First-principles data

[rev-vdW-DF2] MoI* dissociation to Mo* and I* on Mo(110) at a preadsorbed O coverage of 8.0 nm⁻², supercell area of 1.12 nm² (remark: this method puts whole depositions too far uphill; the layer rearranges into a higher form than its reference, and a lower one may exist): reaction energy (each species adsorbed separately) = 0.34 eV
[ωB97M-V//r²SCAN+rVV10 with a CCSD(T) cluster correction] silanol-terminated alpha-cristobalite SiO2 (101) surface, 4.9 OH nm⁻², all single silanols, etch step (*O)3Si(OH) + HF(g) + HF(g) → (*O)3SiF + HF(g) + H2O(g) (HF replacing OH, with a second HF as the proton's relay), 1.63 nm² supercell (remark: r2SCAN+rVV10 missed its lab check on barriers): activation barrier (from the adsorbed state) = 0.96 eV, transition-state energy (relative to the separated reactants) = 0.00 eV, reverse barrier (from the adsorbed products) = 1.53 eV, overall barrier (largest rise from any state to a later one, desorption included) = 1.20 eV
[optB88-vdW on rev-vdW-DF2 geometries] adsorbate-free Cu2O(111), ordered monolayer of the thiol C8H18S (R-SH → RS* + H*, R = octyl, H* on a surface anion), packing density 4.84 molecules/nm², 3 per supercell (remark: this kind of calculation missed its lab check; such changes were mostly too negative; a non-stoichiometric surface may be more stable; the molecules pull a cation off the surface, and may etch it): change in work function on coating (the step in the vacuum level, with no band bending) = -1.58 eV
[DFT-r2SCAN] Si substituting for Ni at the (110) twin boundary in MnP-type NiSi, one antisite atom per 0.68 nm² (remark: not checked against measurements): segregation energy from a substitutional site in bulk NiSi (negative if bound) (most stable site) = -0.44 eV
[DFT-HSE06] Sb_Ga defect in a free-standing GaSe monolayer: most stable charge with Fermi level in mid gap = 0.00 e, highest stable charge = 2 e, lowest stable charge = -1 e
[r²SCAN-D4/SMD//B3LYP-D4 with no outer waters] formation of [Pt(C3H4N2)(H2O)3]²⁺ from [Pt(H2O)4]²⁺ and C3H4N2 in aqueous solution with release of H2O, ligand, in any protonation state: pyrazole (remark: the same calculation in ωB97M-V/SMD missed its lab check; the method's mean absolute error on like measurements is 8.8 log units): log10 of the binding constant at 25 °C = 13.7
[DFT-r2SCAN] InGaZnO4 (amorphous, low density, 5.24 g/cm³), O atom (neighbours Zn at 1.86 Å (which has 4 O), In at 2.17 Å (6 O), Ga at 2.21 Å (5 O), In at 2.21 Å (5 O); 2.59 Å from the defect) at an O vacancy (charge +1; the missing O was bonded to 2 In and 2 Zn; nearest metals In at 1.8 Å, In at 2.1 Å, Zn at 2.2 Å, Zn at 2.3 Å and Ga at 3.4 Å) (remark: not checked against measurements; a learned potential made the glass; this form is never the stable one in HSE06): isotropic ¹⁷O hyperfine coupling = -35.7 MHz, principal ¹⁷O hyperfine value (smallest in size) = -27.1 MHz, principal ¹⁷O hyperfine value (middle in size) = -27.6 MHz, principal ¹⁷O hyperfine value (largest in size) = -52.4 MHz
[optB88-vdW//rev-vdW-DF2] dissociation of adsorbed Sc(C2H5)Cl2 into adsorbed Sc(C2H4)Cl2 and H on the Al/Sc-terminated Al3Sc(111) surface (remark: this method puts whole depositions too far uphill): reaction energy (each species adsorbed separately) = 0.18 eV
[ωB97M-V/SMD//B3LYP-D4] intermediate in the aqueous cleavage of the Si-O bond of Si(OH)3-OSiH3 (a cluster model of SiO2) by F⁻ with NH4⁺, 3 further explicit waters, etchant at 1 mol/L, its parts already together, associative path; at this point: adduct: Si-O Wiberg bond order (bond to the leaving group) = 0.53, intrinsic atomic orbital charge on the central Si = 1.90 e, intrinsic atomic orbital charge on the leaving O = -1.02 e, Si-F Wiberg bond order (new bond) = 0.47
[scalar-relativistic CCSD(T)] an isolated pair of neutral He and F atoms, lowest electronic state found, relative to the separate atoms (remark: not checked against measurements): interaction energy (1.2 Å apart) = 2.420 eV, interaction energy (1.3 Å apart) = 1.606 eV, interaction energy (1.4 Å apart) = 1.059 eV, interaction energy (1.5 Å apart) = 0.692 eV, interaction energy (1.6 Å apart) = 0.447 eV, interaction energy (1.8 Å apart) = 0.178 eV
[r²SCAN-D4/SMD//B3LYP-D4 with no outer waters and a literature proton hydration energy] dissociation of [Mg(OH)(H2O)5]⁺ into [Mg(OH)2(H2O)4] and H⁺ in aqueous solution (remark: the same calculation in ωB97M-V/SMD missed its lab check; the method's mean absolute error on like measurements is 4.0 log units): pKa at 25 °C = 16.5
[optB88-vdW//rev-vdW-DF2] cyclo[C(CH2CH3)(SiI3)CHCHCHCH]* on Si-terminated CoSi2(111) (remark: the same calculation in rev-vdW-DF2 missed its lab check on binding energies): harmonic free energy of adsorption at 10 Pa (200 °C) = 0.51 eV, harmonic free energy of adsorption at 10 Pa (300 °C) = 0.80 eV, harmonic free energy of adsorption at 10 Pa (400 °C) = 1.09 eV
[scalar-relativistic CCSD(T)] isolated neutral Te–Tl atom pair, zero of energy at infinitely separated atoms, lowest electronic state obtained (remark: not checked against measurements): interaction energy (0.9 Å apart) = 579.3 eV, interaction energy (1 Å apart) = 367.6 eV, interaction energy (1.1 Å apart) = 234.3 eV
[r²SCAN+rVV10] ZrO2:Gd,Ta (3.12 and 3.12 cat%, respectively) in the monoclinic P21/c phase, σ = 0, single SQS configuration, Zr30GdTaO64 (remark: not checked against measurements; 4f levels left out): calculated band gap (counting any defect levels) = 4.07 eV
[RPBE ΔSCF on r²SCAN+rVV10 geometries] Ru(0001) with 1 ML of H in fcc sites, O atom (in H2O2; bonded to H and O; donating an H bond to O) of reacted O3 (split into H2O2 (with H2 from the slab, on Ru) and O (on Ru)), at a coverage of 0.99/nm² (remark: other products may be lower): core-level O 1s binding energy (from the Fermi level, calibrated to one measured line) = 531.68 eV
[r²SCAN with half a core hole] amorphous In-Ga oxide (In:Ga = 3:1), O atom (neighbours Ga at 1.89 Å (which has 5 O), In at 2.11 Å (6 O), In at 2.15 Å (6 O)), defect-free, quenched sample 1, 1 eV broadening, energy scale calibrated to ZnO's measured peak (remark: such values missed their lab check; a learned potential made the glass): onset of the O K-edge absorption (where the cross-section reaches 0.25 Mb) = 531.66 eV, centroid of the O K-edge absorption (over 528 to 548 eV) = 538.63 eV, peak energy of the O K-edge absorption (1st of 3 peaks) = 533.9 eV, peak energy of the O K-edge absorption (2nd of 3 peaks) = 538.8 eV, peak energy of the O K-edge absorption (3rd of 3 peaks) = 541.4 eV
[optB88-vdW//rev-vdW-DF2] dissociation of adsorbed CH3CH(CH3)NC(CH3)N into adsorbed CH3C(CH3)NC(CH3)N and H on the Co/Si-terminated CoSi(100) surface (remark: the same calculation in rev-vdW-DF2 missed its lab check): activation barrier from the adsorbed reactant = 0.79 eV
[r²SCAN+rVV10] Ta(NtBu)(NEt2)3 adsorbed on bare anatase TiO2(101), molecular adsorbate, areal density 0.52 nm⁻²: shortest bond from adsorbate Ta to surface O = 2.43 Å, shortest bond from adsorbate N to surface Ti = 2.15 Å, largest change in Ta-N bond length on adsorption = 0.240 Å, largest change in C-N bond length on adsorption = 0.041 Å, largest change in C-H bond length on adsorption = 0.019 Å
[DFT-r2SCAN] B dopant at the coincident-lattice interphase boundary between Ru(0001) and body-centred cubic Ta(110), lowest-energy site, 1 solute per 0.76 nm², 6:5 coincidence of surface cells, 19.5° rotation, Ta strained 0.2% and -1.8% (remark: an idealized interface, with no sites tried inside the Ta): shortest B-Ru distance from the solute = 1.98 Å, shortest B-Ta distance from the solute = 2.14 Å, Bader charge of the B solute = -0.80 e, Voronoi volume of the B solute = 10.2 Å³
[RPBE] 2H-WSe2 (P63/mmc), interstitial H, 2H polytype, at the measured lattice, charge +1, D3h symmetry: mean distance from H to 3 W neighbours (for the defect's H) = 1.915 Å
[dielectric-dependent range-separated hybrid r²SCAN] magnesium ad-atom on a free-standing single sheet of hexagonal BN: most stable charge with Fermi level in mid gap = 0.00 e, highest stable charge = 1 e, lowest stable charge = 0.00 e
[HSE06-D3(BJ)//r²SCAN+rVV10] amorphous Al2O3 with 7.2×10¹⁴ OH/cm², reaction C6H4N3* + H* → benzotriazole at a full inhibitor layer of benzotriazole (bound by benzotriazole + OH* → C6H4N3* + H2O; 3.6 per nm²), surface cell area 1.11 nm² (remark: r2SCAN+rVV10 missed its lab check on layers' densities and losses; one patch of a glass that a learned potential made; other bonds change too; the slab has a lower form): activation barrier = 0.07 eV, largest barrier from a minimum on the path itself = 0.13 eV, reaction energy (to the adsorbed products) = -0.17 eV, reaction energy (to the separated products) = 1.50 eV, desorption energy of the gaseous product = 1.66 eV
[LAK on r²SCAN geometries] GaAs (F-43m) at a substitutional C doping level of 8.1×10²⁰ cm⁻³ (As-site dopant fraction x = 3.7%), periodic dopants in the neutral charge state, lattice vectors of the r2SCAN-relaxed undoped host, spin-orbit effects omitted (remark: not checked against measurements): Fermi level below the valence band edge (undoped host with as many holes in jellium) = 0.246 eV
[transition-state theory on ωB97M-V//r²SCAN+rVV10] amorphous HfO2 with 6.7×10¹⁴ OH/cm², reaction O-H* + SiPh(OMe)3 → O-SiPh(OMe)2* + MeOH (SiPh(OMe)3 = trimethoxy(phenyl)silane), 10 Pa gas pressure, 1.19 nm² cell (remark: r2SCAN+rVV10 missed its lab check on sticking probabilities; includes a surface proton's move; one patch of a glass that a learned potential made; the saddle covers only part of the step): Arrhenius activation energy of the reaction from the adsorbed state (250 °C) = 0.69 eV, log10 of the rate constant of the reaction from the adsorbed state in s⁻¹ (250 °C) = 6.5